First-principles data

crystal	space group	theory	remark	bulk modulus K [GPa]
Cr2MnO8Ta	Cmmm	DFT-PBEsol	not the ground state	230
AlLa6Te2	P-62m	PET-MAD-S 1.6 (machine-learned potential)	-	42
Cd2Hg3SeTe4	C2	Stillinger-Weber (force field)	-	44
As4Mg2Sr3	C2/m	PET-OMat-S (machine-learned potential)	-	41
CaP2SrZn	Cmc21	DFT-PBEsol	-	55
CoMnS3	P21/m	PET-OMat-S (machine-learned potential)	-	63
Al12NbTi3	Im-3m	MACE-MPA-0 (machine-learned potential)	-	118
In5N3P2	R3m	PET-OMat-S (machine-learned potential)	-	83